{"compound": "(101) surface of α-cristobalite SiO2 with 4.9 Q³ silanols per nm²", "system": "reaction Si-O-H* + LaCp3 → Si-O-La(C5H5)2* + CpH (next cycle's ligand exchange; following O-H* + SiCl4 → O-SiCl3* + HCl and then O-SiCl3* + H2O → O-SiCl2(OH)* + HCl and then O-SiCl2(OH)* + H2O → O-SiCl(OH)2* + HCl and then O-SiCl(OH)2* + H2O → O-Si(OH)3* + HCl; the grafted Si is bonded to one O of the surface), 1.63 nm² supercell", "method": "RPBE//r2SCAN+rVV10", "remark": "not checked against measurements", "binding energy of the reactant to the surface (negative if bound) [eV]": 0.16, "ΔE_rxn (separated reactants → separated products) [eV]": 0.28, "E(separated products) − E(separated reactants) at the best site found [eV]": -0.28, "E(adsorbed products before desorption) − E(separated reactants) [eV]": 0.13, "ΔE for desorption of the volatile product [eV]": 0.15}
{"compound": "Si(111), with one H on each top Si atom", "system": "etch step (*Si)3SiBr + H2O(g) → (*Si)2SiBr(OH) + *SiH (H2O breaking the Si-Si back bond), 1.15 nm² cell", "method": "RPBE//r2SCAN+rVV10", "remark": "not checked against measurements", "adsorption energy ΔE_ads of the unreacted species (more negative = more strongly bound) [eV]": 0.02, "relative energy of the product (separated reactants = 0) [eV]": 0.75}
{"compound": "a-Ta2O5 surface with OH coverage of 4.7 nm⁻²", "system": "etch step *Ta + *OH + HF(g) → *Ta-F + H2O(g) (HF turning OH into H2O), one Ta whose initial Ta–O distances are 1.90, 1.90, 1.90, 2.04, 2.09, 2.10 Å, in a 1.27 nm² cell", "method": "HSE06-D3(BJ)//r2SCAN+rVV10", "remark": "not checked against measurements; one patch of a glass that a learned potential made; other bonds change too; the surface is metastable, as it has a lower form", "adsorption energy ΔE_ads of the unreacted species (more negative = more strongly bound) [eV]": -0.95}
{"compound": "β-Si3N4(0001) surface with 6.0 NH2/nm² and 6.0 NH/nm²", "system": "reaction N-H* + Cu(acac)2 → N-Cu(acac)* + Hacac (first ligand exchange), 1.50 nm² surface cell", "method": "rev-vdW-DF2//r2SCAN+rVV10", "remark": "not checked against measurements", "E_ads of the unreacted molecule (negative = bound) [eV]": -0.86, "ΔE_rxn from the separated reactants to the separated products [eV]": 0.50, "energy of the separated products relative to the separated reactants, at the best site found [eV]": 0.11, "energy of reaction from isolated reactants to adsorbed products, before any product desorbs [eV]": -0.03, "energy cost of desorbing the gaseous product from the surface [eV]": 0.53}